{"formula": "CF4 phase II", "case": "at 3 GPa", "xc": "LDA", "remark": "doubtful", "hole mass (harmonic mean over directions) [m_e]": 6.820}
{"formula": "ScSe3Si", "sg": "P-31m", "xc": "r²SCAN+D3(BJ)", "hole mass (harmonic mean over directions) [m_e]": 1.538, "shear modulus (Hill average) [GPa]": 19.82, "Young's modulus (Hill average) [GPa]": 49.13, "elastic constant C11 [GPa]": 107.3, "elastic constant C12 [GPa]": 25.11}
{"formula": "MgSc2Te4", "sg": "R-3m", "xc": "r²SCAN+D3(BJ)", "hole mass (harmonic mean over directions) [m_e]": 0.565, "shear modulus (Hill average) [GPa]": 22.08, "Young's modulus (Hill average) [GPa]": 54.17, "elastic constant C11 [GPa]": 82.63, "elastic constant C12 [GPa]": 19.61}
{"formula": "Al2Cu2SeTe3", "sg": "C2", "xc": "PBEsol", "hole mass (harmonic mean over directions) [m_e]": 0.244}
{"formula": "In3GaP4", "sg": "Amm2", "case": "+0.75% biaxial strain in the (001) plane", "xc": "r2SCAN", "hole mass (harmonic mean over directions) [m_e]": 0.188, "energy relative to the unstrained cell [meV/atom]": 0.846, "mean in-plane stress, positive in tension [GPa]": 0.765}
{"formula": "Br2H4Pb3", "sg": "P-3m1", "xc": "MS2", "hole mass (harmonic mean over directions) [m_e]": 0.571}
{"formula": "S", "sg": "P-1", "case": "at 1.5 GPa", "xc": "r²SCAN+D3(BJ)", "hole mass (harmonic mean over directions) [m_e]": 2.456}
{"formula": "MgO6Ta2", "sg": "P4_2/mnm", "case": "-4.5% biaxial strain in the (001) plane", "xc": "PBEsol", "hole mass (harmonic mean over directions) [m_e]": 1.755, "energy relative to the unstrained cell [meV/atom]": 51.60, "mean in-plane stress, positive in tension [GPa]": -16.72}
{"formula": "CS2", "sg": "P4_2/mnm", "case": "+2.25% biaxial strain in the (001) plane, other dimensions held", "xc": "r²SCAN+rVV10", "remark": "doubtful", "hole mass (harmonic mean over directions) [m_e]": 1.335}
{"formula": "CuLa3Se7Ti", "sg": "P6_3", "xc": "r2SCAN", "remark": "doubtful", "hole mass (harmonic mean over directions) [m_e]": 1.648}
{"formula": "Ca3HfTiO7", "sg": "I4mm", "case": "at 12 GPa", "xc": "r2SCAN", "hole mass (harmonic mean over directions) [m_e]": 1.310}
{"formula": "Sr3SiO", "sg": "Pnma", "case": "+2.4% biaxial strain in the (001) plane, other dimensions held", "xc": "r2SCAN", "hole mass (harmonic mean over directions) [m_e]": 0.268, "energy relative to the unstrained cell [meV/atom]": 9.712, "mean in-plane stress, positive in tension [GPa]": 2.464}